Simulation summary

r2SCAN+D3(BJ)-ATM predicts that the (10-10) surface of hexagonal BaMo3Se3 (space group No. 176) (film 7.7 angstroms in thickness) (remark: doubtful: it includes the strain energy of another functional's geometry) has a surface energy of 0.52 J/m2.
GGA-PBEsol predicts that the (110) surface of cubic MgRuRhSi (space group No. 216) (film 8.4 angstroms in thickness) has a surface energy of 2.00 J/m2.
r2SCAN+D3(BJ) gives the (11-20) surface of Mg2Pd3Sn (space group P-3m1) (11.3 Å film) a surface energy of 1.41 J/m2.
MACE-MPA-0 (machine-learned potential) gives the (110) surface of Mg3HfNi4 (space group P4/mmm) (4.3 Å film) a surface energy of 1.12 J/m2.